DFT results

* I-42d CuAlSe2(110) on Fd-3m Si(110): r2SCAN+rVV10 potential energy step across the interfacial dipole layer -0.32 eV
* GeBi₂Te₄/PtS₂ van der Waals heterostructure: r2SCAN+rVV10 interlayer dipole step -0.201 eV
* R-3m Sb(0001) on I-43d Sc4C3(110): r2SCAN+rVV10 dipole potential step across the interface 0.85 eV
* P42/mnm RuIn3(100) on I-43d Sc4C3(100): r2SCAN+rVV10 dipole potential step across the interface 1.24 eV
* P63/mmc Ti2AlN(0001) on Pnna BiTaO4(100): r2SCAN+rVV10 dipole potential step across the interface 1.54 eV
* La₂Hf₂O₇(110) deposited on Sb₂TeSe₂(0001): r2SCAN+rVV10 dipole potential step across the interface 0.01 eV
* NiTe₂(0001) deposited on Si(111): r2SCAN+rVV10 dipole potential step across the interface 0.49 eV
* V₃Sb(110) deposited on tetragonal BaTiO₃(110): r2SCAN+rVV10 dipole potential step across the interface -0.08 eV
* NbO(100) deposited on BiS₂(10-1): r2SCAN+rVV10 dipole potential step across the interface -1.97 eV
* Pn-3m Cu2O(110) on P-4m2 InGaAs2(100) [zincblende (110)]: r2SCAN+rVV10 dipole potential step across the interface -0.08 eV
* TeO₂(101) deposited on HgCdTe₂(001) [zincblende (100)]: r2SCAN+rVV10 dipole potential step across the interface -0.01 eV
* Pd₃S(001) deposited on AlGaN₂(100) [wurtzite (11-20)]: r2SCAN+rVV10 dipole potential step across the interface 0.60 eV
* Ca₂Nb₂O₇(110) deposited on GeSe(001): r2SCAN+rVV10 dipole potential step across the interface -0.43 eV
* ScAl₃(110) deposited on Sc₄C₃(110): r2SCAN+rVV10 dipole potential step across the interface 0.85 eV
* Nb₃Pt(110) deposited on trigonal GeO₂(10-11): r2SCAN+rVV10 dipole potential step across the interface -0.05 eV
* Sc₃InN(110) deposited on LaYO₃(001): r2SCAN+rVV10 dipole potential step across the interface 1.96 eV
* YZn(110) deposited on MgO(100): r2SCAN+rVV10 dipole potential step across the interface 1.95 eV
* NiAl(110) deposited on Y₃Al₅O₁₂(110): r2SCAN+rVV10 dipole potential step across the interface 1.31 eV
* NiAl(110) deposited on Cu₂O(110): r2SCAN+rVV10 dipole potential step across the interface 0.76 eV
* Fd-3m C(100) on Pnma CaZrO3(010): r2SCAN+rVV10 dipole potential step across the interface 1.89 eV
* TaSb₂(20-1) deposited on SiO₂(100) [I-42d]: r2SCAN+rVV10 dipole potential step across the interface -0.15 eV
* Sb₂TeSe₂(0001) deposited on B(01-12): r2SCAN+rVV10 dipole potential step across the interface -0.28 eV
* Cmcm ZrSi2(010) on I41/amd In2S3(001): r2SCAN+rVV10 dipole potential step across the interface -0.72 eV
* Pnma SrZrO3(001) on Pmc21 ScAlN2(010) [wurtzite (10-10)]: r2SCAN+rVV10 dipole potential step across the interface 0.56 eV